First-principles data

Crystal, Theory, "d(Mo_ads–Si_surf), shortest [Å]", Minimum Mo(ads)-Mo(surf) bond distance [Å], "d(C_ads–Mo_surf), shortest [Å]", "d(H_ads–Mo_surf), shortest [Å]", Maximum Mo-C bond length within the adsorbate [Å], Maximum C-C bond length within the adsorbate [Å]
MoHCp2 adsorbed on Mo/Si-terminated tetragonal MoSi2(110), rev-vdW-DF2, 2.46, 2.73, 2.49, 1.90, 2.40, 1.51